1. Ti2Co3Zn2 (R-3m): r2SCAN + SOC magnetic anisotropy constant 0.057 MJ/m³, magnetic anisotropy energy 0.011 meV per magnetic atom
2. YZr3Co8 (R3m): r2SCAN + SOC magnetic anisotropy constant 0.045 MJ/m³, magnetic anisotropy energy 0.0060 meV per magnetic atom
3. GaNiFe2N (P4/mmm, tetragonal): r2SCAN + SOC magnetic anisotropy constant 0.70 MJ/m³, magnetic anisotropy energy 0.12 meV per magnetic atom
4. Al4Ni3Co (P4/mmm, tetragonal): r2SCAN + SOC magnetic anisotropy constant -0.023 MJ/m³, magnetic anisotropy energy -0.013 meV per magnetic atom
5. Rb2NaVF6 (R-3m): r2SCAN + SOC magnetic anisotropy constant -0.16 MJ/m³, magnetic anisotropy energy -0.15 meV per magnetic atom
6. RhCoSc2 (P4/mmm, tetragonal): r2SCAN + SOC magnetic anisotropy constant -0.0070 MJ/m³, magnetic anisotropy energy -0.0028 meV per magnetic atom
7. Pt3Ni3Cr2 (Pmmm, orthorhombic): r2SCAN + SOC magnetic anisotropy constant 4.55 MJ/m³, magnetic anisotropy energy 0.74 meV per magnetic atom, magnetic anisotropy field 22 T, magnetic hardness parameter 4.66, bound on the energy product 52 kJ/m³
8. Zn4MnSe4S (Imm2): r2SCAN + SOC magnetic anisotropy constant 0.012 MJ/m³, magnetic anisotropy energy 0.017 meV per magnetic atom